Computed values

1. Cu₂AgSn₂ (No. 164): AM05 calculated band gap 0.00 eV
2. La₄Sc₂O₉ (No. 8): HSE12s highest zone-center phonon frequency of the computed cell 627.0 cm-1